Relaxed structures from a DFT study of the etch step (*Si)2SiI2 + I(g) → (*Si)SiI3 + *Si• (I• breaking the Si-Si back bond; once the site has reacted with 1 HI) on Si(111), with one H on each top Si atom

They can include metastable forms and reference structures, such as a clean host or a free molecule. Learned potentials proposed many of the starting structures, and made any amorphous part.

A slab (H18I3Si54, net moment 1 μB), relaxed in r2SCAN+rVV10 with the first 27 atoms held:
75
Lattice="11.531 0 0 -5.7655 9.9861 0 0 0 27.5" pbc="T T F"
H 1.922 1.11 6
H 5.765 1.11 6
H 9.609 1.11 6
H 0 4.438 6
H 3.844 4.438 6
H 7.687 4.438 6
H -1.922 7.767 6
H 1.922 7.767 6
H 5.766 7.767 6
Si 1.922 1.11 7.496
Si 5.765 1.11 7.496
Si 9.609 1.11 7.496
Si 0 4.438 7.496
Si 3.844 4.438 7.496
Si 7.687 4.438 7.496
Si -1.922 7.767 7.496
Si 1.922 7.767 7.496
Si 5.766 7.767 7.496
Si 0 0 8.28
Si 3.844 0 8.28
Si 7.687 0 8.28
Si -1.922 3.329 8.28
Si 1.922 3.329 8.28
Si 5.766 3.329 8.28
Si -3.844 6.657 8.28
Si 0 6.657 8.28
Si 3.844 6.657 8.28
Si 7.692 0 10.622
Si 11.525 -0.001 10.623
Si 9.608 3.308 10.629
Si 0.001 6.645 10.604
Si -3.812 6.652 10.594
Si 3.852 6.656 10.628
Si 3.844 0.079 10.658
Si 1.931 3.327 10.662
Si 5.753 3.332 10.662
Si -3.826 8.872 11.323
Si -0.017 8.87 11.321
Si 0.003 2.211 11.434
Si 7.679 2.213 11.43
Si -1.908 5.528 11.39
Si 1.927 5.55 11.418
Si 5.802 5.568 11.379
Si 3.843 8.871 11.419
Si 3.838 2.3 11.638
Si -3.843 8.776 13.627
Si -0.03 8.807 13.623
Si -1.922 5.495 13.728
Si 5.813 5.549 13.712
Si 1.842 5.564 13.748
Si -0.003 2.172 13.791
Si 7.664 2.18 13.786
Si 3.834 8.854 13.772
H 4.56 4.803 14.049
Si 3.806 2.139 14.179
Si 1.841 0.915 14.538
Si 5.802 0.951 14.535
Si 9.593 1.08 14.545
Si -0.009 4.398 14.539
Si 7.691 4.408 14.522
Si -1.926 7.718 14.458
Si 5.776 7.749 14.492
Si 1.877 7.771 14.486
H 1.663 0.593 15.975
H 5.982 0.631 15.974
H 9.595 1.079 16.04
H -0.058 4.479 16.027
H 7.734 4.484 16.01
H -1.926 7.785 15.952
H 5.928 7.843 15.972
H 1.73 7.893 15.964
Si 3.789 3.33 16.456
I 3.741 5.776 16.859
I 1.875 2.638 17.894
I 5.75 2.716 17.869

A slab (H18I3Si54, net moment 1 μB), relaxed in r2SCAN+rVV10 with the first 27 atoms held:
75
Lattice="11.531 0 0 -5.7655 9.9861 0 0 0 27.5" pbc="T T F"
H 1.922 1.11 6
H 5.765 1.11 6
H 9.609 1.11 6
H 0 4.438 6
H 3.844 4.438 6
H 7.687 4.438 6
H -1.922 7.767 6
H 1.922 7.767 6
H 5.766 7.767 6
Si 1.922 1.11 7.496
Si 5.765 1.11 7.496
Si 9.609 1.11 7.496
Si 0 4.438 7.496
Si 3.844 4.438 7.496
Si 7.687 4.438 7.496
Si -1.922 7.767 7.496
Si 1.922 7.767 7.496
Si 5.766 7.767 7.496
Si 0 0 8.28
Si 3.844 0 8.28
Si 7.687 0 8.28
Si -1.922 3.329 8.28
Si 1.922 3.329 8.28
Si 5.766 3.329 8.28
Si -3.844 6.657 8.28
Si 0 6.657 8.28
Si 3.844 6.657 8.28
Si 3.861 0.042 10.648
Si 11.515 0.001 10.623
Si 5.752 3.332 10.644
Si 9.602 3.317 10.619
Si 3.843 6.647 10.642
Si -3.816 6.676 10.571
Si 0.044 6.651 10.645
Si 1.915 9.981 10.628
Si 1.917 3.321 10.658
Si -1.914 5.554 11.321
Si 5.813 5.574 11.349
Si -3.834 8.882 11.327
Si -0.015 2.213 11.43
Si 7.675 2.214 11.408
Si -0.002 8.874 11.432
Si 3.832 8.867 11.418
Si 3.832 2.258 11.541
Si 1.955 5.514 11.521
Si -1.993 5.57 13.626
Si -3.87 8.814 13.632
Si 5.859 5.597 13.678
Si -0.046 2.194 13.784
Si 7.652 2.196 13.754
Si -0.024 8.864 13.786
Si 3.808 8.854 13.769
H 4.564 4.841 13.906
Si 1.831 5.519 13.933
Si 3.771 2.136 13.963
Si 1.822 0.959 14.515
Si 9.563 1.085 14.536
Si -0.172 4.442 14.488
Si 7.703 4.418 14.482
Si -1.968 7.747 14.484
Si 5.758 7.78 14.49
Si 5.77 1.082 14.607
Si 1.893 7.768 14.598
Si 3.273 4.11 15.228
H -0.437 4.556 15.949
H 1.743 0.67 15.968
H 9.56 1.09 16.03
H 7.84 4.476 15.963
H -2.033 7.7 15.975
H 5.88 7.866 15.97
H 5.891 1.05 16.091
H 1.909 7.838 16.089
I 4.868 5.01 16.914
I 1.726 3.297 17.193
I 3.641 1.023 18.404
